## a-InGaZnO$_{4}$ at a low density of 4.75 g/cm³, Ga atom (bonded to 4 O; 3.62 Å from the defect) at an O vacancy (charge +2; the missing O was bonded to 2 In and 2 Zn; nearest metals Zn at 1.9 Å, Zn at 2.3 Å, In at 2.3 Å, In at 3.0 Å and Zn at 3.3 Å)
LAK on r²SCAN geometries results
remark: such values missed their lab check; a learned potential made the glass; the structure isn't a minimum in HSE06; includes a lasting rearrangement of the glass
quadrupole coupling C_Q of ⁷¹Ga: 27.1 MHz